Computed values

## gas-phase dissociation SbH2(NHMe)⁺ → SbH(NHMe)⁺ + H
ωB97M-V//ωB97X-D3(BJ) results
remark: not checked against measurements
ΔE_diss(0 K): 1.58 eV

## gas-phase dissociation 4-MeC6H4NH2⁺ → C6H6N (SMILES Nc1cc[c]cc1) + CH3⁺, parent molecule: 4-methylaniline
ωB97M-V//ωB97X-D3(BJ) results
remark: not checked against measurements
ΔE_diss(0 K): 6.93 eV

## gas-phase dissociation CH2NMe2⁻ → NMe2⁻ + CH2, parent molecule: dimethylaminomethyl radical
ωB97M-V//ωB97X-D3(BJ) results
remark: not checked against measurements; the ion is at best metastable
ΔE_diss(0 K): 3.33 eV

## the gas-phase dissociation Li(Me-amd)⁺ → Li + Me-amd⁺ (rearranged), Me-amd: N,N'-dimethylacetamidinato
ωB97M-V//ωB97X-D3(BJ) results
remark: not checked against measurements
ΔE_diss(0 K): 5.46 eV

## Fe(CO)⁻ + F dissociation channel of isolated FeF(CO)⁻
ωB97M-V//ωB97X-D3(BJ) results
remark: not checked against measurements; spin-contaminated
ΔE_diss(0 K): 6.10 eV

## gas-phase dissociation Y(SiH3)3⁺ (rearranged) → Y(SiH3)2 + SiH3⁺
ωB97M-V//ωB97X-D3(BJ) results
remark: not checked against measurements
ΔE_diss(0 K): 4.00 eV

## gas-phase dissociation BHMeCl⁺ → BHCl + CH3⁺
ωB97M-V//ωB97X-D3(BJ) results
remark: not checked against measurements
ΔE_diss(0 K): 3.68 eV

## rearranged TiH2F2⁺ → TiHF2 + H⁺ (gas phase)
ωB97M-V//ωB97X-D3(BJ) results
remark: not checked against measurements
ΔE_diss(0 K): 7.72 eV

## gas-phase dissociation GeMeI2⁻ → GeI2⁻ + CH3
ωB97M-V//ωB97X-D3(BJ) results
remark: not checked against measurements
ΔE_diss(0 K): 2.64 eV

## CI3⁻ + H dissociation channel of isolated CHI3⁻
ωB97M-V//ωB97X-D3(BJ) results
remark: not checked against measurements
ΔE_diss(0 K): 3.01 eV

## the gas-phase dissociation TiCl4(PH3)⁺ (in loosely held pieces) → TiCl3(PH3) + Cl⁺
ωB97M-V//ωB97X-D3(BJ) results
remark: not checked against measurements; DFT may falsely share the charge between the ion's pieces
ΔE_diss(0 K): 6.72 eV

## unimolecular decomposition GeFCl⁻ → Cl⁻ + GeF in vacuum
ωB97M-V//ωB97X-D3(BJ) results
remark: not checked against measurements
ΔE_diss(0 K): 1.73 eV

## gas-phase dissociation Cu(acac)(CNMe)⁻ → Cu(acac)⁻ + CNMe, CNMe: methyl isocyanide, acac: acetylacetonato
ωB97M-V//ωB97X-D3(BJ) results
remark: not checked against measurements; the ion is at best metastable; a dipole-bound anion wouldn't show in this basis
ΔE_diss(0 K): 1.34 eV

## gas-phase dissociation V(OMe)⁻ → V + OCH3⁻
ωB97M-V//ωB97X-D3(BJ) results
remark: not checked against measurements; a ground state's spin is unsure
ΔE_diss(0 K): 2.99 eV

## the gas-phase dissociation Ru(Me-amd)⁺ → Ru⁺ + Me-amd, Me-amd: N,N'-dimethylacetamidinato
ωB97M-V//ωB97X-D3(BJ) results
remark: not checked against measurements; an atom's spin-orbit lowering may be too small
ΔE_diss(0 K): 4.10 eV

## gas-phase dissociation triaz⁺ → (CH3)2CHNN + NiPr⁺ (rearranged), parent molecule: the neutral radical of the 1,3-diisopropyltriazenido ligand
ωB97M-V//ωB97X-D3(BJ) results
remark: not checked against measurements
ΔE_diss(0 K): 1.48 eV